First-principles data

Q: What does PBEsol give for Nb1 O5 V1 in Cc, no. 9 (+2% uniaxial deformation along [010]) (remark: doubtful)?
A: The conduction-band effective mass is 1.69 m0.

Task: estimate the r2SCAN+D3(BJ) result for C2H3AuClN in P21/m, no. 11 (external pressure of 0.5 GPa).
Answer: cell volume per atom 13.2 Å^3/atom

Q: What does r2SCAN give for Ga1 Mn1 Mo4 Se8 in F-43m, no. 216 (-2% biaxial strain parallel to (111))?
A: The largest on-site spin moment is 3.215 μ_B.

Task: estimate the vdW-DF2 result for Br1 Cl5 Cs2 V1 in I4mm, no. 107.
Answer: spin polarization ratio near the Fermi energy 100 % and largest on-site spin moment 1.052 μ_B

Q: What does r2SCAN give for Br1 Cl5 Cs2 Ru1 in I4mm, no. 107?
A: The lattice parameter a is 7.363 angstrom, the c-axis length is 10.28 angstrom, the crystal density is 3.721 g/cm³, the mean nearest-neighbour distance is 2.654 angstrom, the distance from chlorine to the closest atom in its first coordination shell is 2.339 angstrom and the maximum distance from Cl to its first-shell neighbors is 2.360 angstrom.

Task: estimate the HSE12s result for Ag1 Ti1 in Imma, no. 74.
Answer: electronic density of states near the Fermi level (within about 0.4 eV) 0.587 states/eV per atom, spin polarization ratio near the Fermi energy 14.33 % and largest on-site spin moment 1.698 μ_B

Task: estimate the PBEsol result for Ag6 Co2 Ti3 Zr5 in I4mm, no. 107 (external pressure of 5 GPa).
Answer: lattice parameter a 4.057 angstrom, c-axis length 32.09 angstrom, crystal density 8.583 g/cm³, mean nearest-neighbour distance 2.762 angstrom, distance from cobalt to the closest atom in its first coordination shell 2.556 angstrom and maximum distance from Co to its first-shell neighbors 2.869 angstrom

Q: What does r2SCAN give for Mg5 Rh1 Zn1 in P4/mmm, no. 123?
A: The electronic density of states near the Fermi level (within about 0.2 eV) is 0.402 states/eV per atom, the Hill-averaged shear modulus GH is 27.79 GPa, the polycrystalline Young's modulus (Hill) is 71.61 GPa, the elastic stiffness constant C11 is 106.2 GPa, the elastic stiffness constant C12 is 20.00 GPa and the elastic stiffness constant C13 is 46.16 GPa.